DFT results

BEEF-vdW predicts that Al₅Y (P4/mmm) (remark: without LO-TO splitting) has a highest zone-center phonon frequency of 336 cm⁻¹.
Stillinger-Weber (force field) predicts that Cd₆S₄SeTe (P3m1) (remark: without LO-TO splitting) has a highest zone-center phonon frequency of 369 cm⁻¹.
PET-OMat-S (machine-learned potential) gives Ta₂Cu (I4/mmm) (remark: doubtful: the cell is unstable against strain in DFT) an elastic constant C11 of 242.6 GPa, an elastic constant C12 of 124.1 GPa, an elastic constant C13 of 141.4 GPa, an elastic constant C33 of 219.6 GPa and an elastic constant C44 of 59.19 GPa.
DFT (PBEsol) predicts that B₂PSb (R3m) has a volume of 14.6 Å³ per atom.
hybrid DFT (HSE06) predicts that Ca₃GeO (Imma) has a highest zone-centre vibration of the computed cell of 382.0 cm⁻¹.
DFT (r2SCAN) gives Ta₂ZrN₃ (P-62c) a resistivity at 300 K of 28.6 μΩ cm.
r2SCAN+D3(BJ) gives AlSiS (R-3m) (at 2 GPa) a lattice constant a of 3.660 Å, a lattice constant c of 31.62 Å, a density of 2.366 g/cm³, a mean distance to the nearest neighbour of 2.307 Å, a shortest distance from S to its first shell of neighbours of 2.320 Å and a longest distance from S to its first shell of neighbours of 2.320 Å.
PET-OMAD-S (machine-learned potential) predicts that SrZrO2Te (P4mm) has a shear modulus (Hill average) of 27.45 GPa, a Young's modulus (Hill average) of 74.51 GPa, an elastic constant C11 of 166.8 GPa, an elastic constant C12 of 61.33 GPa, an elastic constant C13 of 66.58 GPa and an elastic constant C33 of 92.29 GPa.